First-principles data

a C vacancy near the interface of SiO2 on 4H-SiC(11-20), 0.7 Å into the 4H-SiC from interface 1, at a site bonded to 4 Si; HISS (remark: one site in one model; includes a wider rearrangement of the stack; not converged with the cell's size; the same calculation in HSE06 missed its lab check); transition level above valence band of 4H-SiC (+2/+1) 1.43 eV